DFT results

r²SCAN on r²SCAN+rVV10 geometries predicts that an N atom (in C2H6N; bonded to 2 C, and to Si of the surface) of reacted Sn(NMe2)4 (split into C7H21N3Sn (with CH3 from the slab, with no bond to the surface) and C2H6N (on Si)) on α-cristobalite SiO2(101) with 4.9 Si-CH3 per nm² (coverage 0.61 per nm²) (remark: other products may be lower) has a ground-state q_Bader(N) of -1.58 e, a q_Bader(N) with the core hole (hole charge included) of -1.34 e and an increase in the adsorbate's Bader electron population with the core hole (an overestimate of the charge transfer) of 0.16.

r²SCAN on r²SCAN+rVV10 geometries gives an N atom (in C9H17N2Zr; bonded to 2 C and Zr, and to Mo of the surface) of reacted ZrCp(NMe2)3 (split into C9H17N2Zr (on Mo and O) and C2H6N (on Mo)) on O(2×1)/Mo(110) with threefold-hollow adsorption at θ_O = 0.5 (coverage 0.89 per nm²) (remark: other products may be lower) a ground-state q_Bader(N) of -1.24 e, a q_Bader(N) with the core hole (hole charge included) of -1.20 e and an increase in the adsorbate's Bader electron population with the core hole (an overestimate of the charge transfer) of 0.53.

DFT-r2SCAN predicts that an N atom (bonded to 1 Si at 1.71 Å and 5 Ti at 2.19 to 2.68 Å; 0.5 Å outside the electrode's outer plane) in a stack of amorphous SiO2 between TiN(001) electrodes with 1.7 more O per nm² (remark: one small model of the interface) has a q_Bader(N) in the ground state of -2.11 e.

r²SCAN on r²SCAN+rVV10 geometries gives an N atom (in C4H12N2Ti; bonded to 2 C and Ti, and to Ti of the surface) of the adsorbed product of the step O-H* + O-Ti(NMe2)3* → (O)2Ti(NMe2)2* + HNMe2 (earlier: Ti(NMe2)4 binds at O-H and loses NMe2 as HNMe2) on hydroxylated anatase TiO2(001) surface (4.7 terminal OH/nm²) (coverage 0.78 per nm²) (remark: the real surface's full reconstruction is left out; the product may have lower forms) a ground-state q_Bader(N) of -1.23 e, a q_Bader(N) with the core hole (hole charge included) of -1.20 e and an increase in the adsorbate's Bader electron population with the core hole (an overestimate of the charge transfer) of 0.32.

DFT-r2SCAN predicts that an N atom (bonded to 5 Ti at 2.08 to 2.13 Å; 2.4 Å into the electrode from the electrode's outer plane) in a stack of (010)-oriented monoclinic HfO2 between two (001)-oriented TiN electrodes with O added at an areal density of 7.5 nm⁻² (remark: one small model of the interface) has a q_Bader(N) in the ground state of -1.70 e.

r²SCAN on r²SCAN+rVV10 geometries gives an N atom (in C6H18HfN3; bonded to 2 C and Hf; one of 2 alike) of the adsorbed product of the step O-H* + Hf(NMe2)4 → O-Hf(NMe2)3* + HNMe2 on InGaZnO4 (amorphous, 6.9 surface OH per nm²) (coverage 0.86 per nm²) (remark: one small patch, and a learned potential made the glass; the surface is metastable, as it has a lower form; the product may have lower forms) a ground-state q_Bader(N) of -1.30 e, a q_Bader(N) with the core hole (hole charge included) of -1.21 e, an increase in the adsorbate's Bader electron population with the core hole (an overestimate of the charge transfer) of 0.18 and a peak-to-peak variation of the initial-state nitrogen 1s shift among like atoms of 0.11 eV.

r²SCAN on r²SCAN+rVV10 geometries gives an N atom (in C4H12HfN2; bonded to 2 C and Hf, and to Hf of the surface) of the adsorbed product of the step O-H* + O-Hf(NMe2)3* → (O)2Hf(NMe2)2* + HNMe2 (earlier: Hf(NMe2)4 binds at O-H and loses NMe2 as HNMe2) on hydroxylated monoclinic HfO2(-111), with 2.3 terminal OH and 2.3 bridging OH per nm² (coverage 0.76 per nm²) (remark: the product may have lower forms) a ground-state q_Bader(N) of -1.29 e, a q_Bader(N) with the core hole (hole charge included) of -1.21 e and an increase in the adsorbate's Bader electron population with the core hole (an overestimate of the charge transfer) of 0.25.

r²SCAN on r²SCAN+rVV10 geometries predicts that an N atom (bonded to H and 2 C, and to Al of the surface) of intact adsorbed HNMe2 on bare α-Al2O3 (0001) substrate (coverage 0.73 per nm²) has a ground-state q_Bader(N) of -1.29 e, a q_Bader(N) with the core hole (hole charge included) of -1.25 e and an increase in the adsorbate's Bader electron population with the core hole (an overestimate of the charge transfer) of 0.11.

r²SCAN on r²SCAN+rVV10 geometries predicts that an N atom (in C6H18HfN3; bonded to 2 H and Hf; accepting an H bond from N) of the adsorbed product of the step N-Hf(NEtMe)3* + NH3 → N-Hf(NH2)(NEtMe)2* + HNEtMe (earlier: Hf(NEtMe)4 binds at N-H and loses NEtMe as HNEtMe) on β-Si3N4(0001) surface with 6.0 NH2 and 6.0 NH groups per nm² (coverage 0.67 per nm²) (remark: the product may have lower forms) has a ground-state q_Bader(N) of -1.39 e, a q_Bader(N) with the core hole (hole charge included) of -1.27 e and an increase in the adsorbate's Bader electron population with the core hole (an overestimate of the charge transfer) of 0.17.

r²SCAN on r²SCAN+rVV10 geometries predicts that an N atom (bonded to 3 C, and to Ti of the surface) of intact adsorbed NMe3 on bare C54-TiSi2(001) (coverage 0.64 per nm²) (remark: the thin slab distorts; the surface is metastable, as it has a lower form) has a ground-state q_Bader(N) of -1.16 e, a q_Bader(N) with the core hole (hole charge included) of -1.14 e and an increase in the adsorbate's Bader electron population with the core hole (an overestimate of the charge transfer) of 0.27.

r²SCAN on r²SCAN+rVV10 geometries predicts that an N atom (bonded to C and Ta) of gaseous (tert-butylimido)tris(dimethylamido)tantalum (Ta(NtBu)(NMe2)3) (isolated molecule) has a ground-state q_Bader(N) of -1.30 e and a q_Bader(N) with the core hole (hole charge included) of -1.15 e.

r²SCAN on r²SCAN+rVV10 geometries predicts that an N atom (in C4H12N2Si; bonded to 2 C and Si, and to Ru of the surface) of reacted SiH2(NMe2)2 (split into C4H13N2Si (on Ru) and H (on Ru)) on clean (0001) surface of ruthenium (coverage 0.99 per nm²) (remark: other products may be lower) has a ground-state q_Bader(N) of -1.41 e, a q_Bader(N) with the core hole (hole charge included) of -1.30 e and an increase in the adsorbate's Bader electron population with the core hole (an overestimate of the charge transfer) of 0.69.

r²SCAN on r²SCAN+rVV10 geometries gives an N atom (in C6H6N; bonded to H and C, and to 2 W of the surface) of the adsorbed product of the step aniline → NHPh* + H* (aniline dissociates at a bond to H) on clean (110) surface of tungsten (coverage 0.88 per nm²) (remark: the product may have lower forms) a ground-state q_Bader(N) of -1.30 e, a q_Bader(N) with the core hole (hole charge included) of -1.27 e and an increase in the adsorbate's Bader electron population with the core hole (an overestimate of the charge transfer) of 0.70.

r²SCAN on r²SCAN+rVV10 geometries gives an N atom (bonded to 3 H, and to Ir of the surface) of intact adsorbed NH3 on (2×2)-O_fcc/Ir(111) at θ_O = 0.25 (coverage 0.98 per nm²) a ground-state q_Bader(N) of -1.21 e, a q_Bader(N) with the core hole (hole charge included) of -1.30 e and an increase in the adsorbate's Bader electron population with the core hole (an overestimate of the charge transfer) of 0.39.

DFT-r2SCAN predicts that a nitrogen-for-oxygen substitution adjacent to a silicon-for-zirconium substitution (NO–SiZr) in monoclinic zirconium(IV) oxide (charge +3, on the O site with 3 Zr at 2.05 to 2.16 Å, atom: N with 2 O at 1.41 to 1.45 Å, 1 Si at 1.82 Å and 1 Zr at 2.57 Å, part of the defect) has a N Bader charge q (ground state) of -0.37 e.

DFT-r2SCAN predicts that an N atom (bonded to 4 Ta at 2.18 to 2.32 Å and 1 Hf at 2.27 Å; in the electrode's outer plane) in a stack of monoclinic HfO2(001) film with TaN(001) top and bottom electrodes (remark: one small model of the interface; the stack has a lower, rebuilt form) has a q_Bader(N) in the ground state of -1.80 e.